Calculated properties

compound	symmetry	system	theory	theoretical band-gap energy [eV]
Al5P4As	I-4	-	r2SCAN	1.90
Sr2BiNbO6	P4/mmm, #123	under 20 GPa	r2SCAN	0.00